First-principles data

With r²SCAN+rVV10, we obtain for TiGeTe6 [C2/m] a net magnetic moment μ of 0.00 μ_B/atom.
With DFT-PBE, we obtain for CaPd2CuH [P4/mmm] a net magnetic moment μ of 0.00 μ_B/atom.
With r²SCAN+rVV10, we obtain for LuInSn₂ [P4/mmm] a net magnetic moment μ of 0.00 μ_B/atom.
Calculations on BaYTe₂ [P6₃/mmc] with DFT-r2SCAN yield a net magnetic moment μ of 0.00 μ_B/atom.